Compound  Symmetry  Method  Calculated band gap [eV]
Ba2Ta2O7  Cmcm  hybrid DFT (HSE06)  4.31